rev-vdW-DF2 run on C (carbon), 2D sheet finished: cell parameter a = 2.465 angstrom, average nearest-neighbor distance = 1.423 angstrom, height difference Δz between the highest and lowest atoms = 0.000 angstrom
r2SCAN+D3(BJ) run on InGaSSe, sheet finished: cell parameter a = 3.803 angstrom, average nearest-neighbor distance = 2.491 angstrom, height difference Δz between the highest and lowest atoms = 4.969 angstrom
GGA-PBEsol run on orthorhombic CuPtRuTi [Pmmm, #47] finished: average volume per atom = 13.5 A^3/atom
r2SCAN+D3(BJ) run on SnSe2 (tin diselenide), 2D sheet, bilayer, parallel stacking, Se over Sn finished: bilayer E_bind per unit area = 0.258 J/m²
GGA-PBE run on monoclinic ordered CdTe0.5Se0.5 [C2/m, #12] (remark: doubtful) finished: density of states within about 0.4 eV of the Fermi energy = 0.205 states/eV per atom
GGA-PBE run on NbMoTiVSi4 [Pmm2], 2 + 2 superlattice finished: density of states within about 0.4 eV of the Fermi energy = 0.584 states/eV per atom
GGA-PBEsol run on NaLiMgGeO4 [Cm], 1 + 1 superlattice finished: mean bond length at the Li site for 6-fold coordination = 2.270 angstrom, mean bond length at the Na site for 6-fold coordination = 2.310 angstrom
PET-OMat-S+D3(BJ) (machine-learned potential) run on triclinic ordered InMg0.5Zn0.5SiN3 [P1, #1], 1/1 SL finished: formation energy from the elements = -0.75 eV atom⁻¹